[r²SCAN] tetragonal Re4OsAl4 [I4/mmm]: mass density = 13.73 g/cm^3, decomposition energy ΔE_d (compound minus competing phases) = 66 meV per atom, cohesive energy (E_coh) = 6.20 eV atom⁻¹, D(E_F) = 0.44 per eV per atom
[r²SCAN+rVV10] orthorhombic ScSiH [Cmcm]: mass density = 3.32 g/cm^3, decomposition energy ΔE_d (compound minus competing phases) = 14 meV per atom, cohesive energy (E_coh) = 4.46 eV atom⁻¹, D(E_F) = 0.17 per eV per atom
[r²SCAN] hexagonal NaVB4 [P6/mmm]: mass density = 3.44 g/cm^3, cohesive energy (E_coh) = 5.48 eV atom⁻¹, D(E_F) = 0.098 per eV per atom
[r²SCAN] tetragonal BaWO4 [I41/amd]: mass density = 5.52 g/cm^3, decomposition energy ΔE_d (compound minus competing phases) = 42 meV per atom, cohesive energy (E_coh) = 6.39 eV atom⁻¹; vs lab value: BaWO4 (tetragonal, I41/a): density = 6.35 g/cm³
[r²SCAN] Sr2Ge2SeS3 [P21]: mass density = 4.16 g/cm^3, decomposition energy ΔE_d (compound minus competing phases) = 32 meV per atom, cohesive energy (E_coh) = 4.22 eV atom⁻¹
[r²SCAN] NaMgP [Pnma]: mass density = 2.17 g/cm^3, cohesive energy (E_coh) = 2.82 eV atom⁻¹
[r²SCAN] tetragonal BaB2C2 [I4/mcm]: mass density = 4.57 g/cm^3, decomposition energy ΔE_d (compound minus competing phases) = 28 meV per atom, cohesive energy (E_coh) = 6.23 eV atom⁻¹
[r²SCAN] orthorhombic PbAl2O4 [Ama2]: mass density = 5.47 g/cm^3, decomposition energy ΔE_d (compound minus competing phases) = 18 meV per atom, cohesive energy (E_coh) = 5.75 eV atom⁻¹; vs lab value: PbAl2O4 (P21): density = 5640 kg/m³